W<sub>2</sub>Si (space group I4/mcm) (slab: large) was studied in r²SCAN (remark: +1.46 eV on another face), where its E<sub>ads</sub>(H) − E<sub>ads</sub>(Cl) (r2SCAN) equals 1.22 eV.
Within r²SCAN, ZrCuSiAs (space group P4/nmm) (remark: +1.78 eV on another face) is found to have an E<sub>ads</sub>(H) − E<sub>ads</sub>(Cl) (r2SCAN) of 1.29 eV.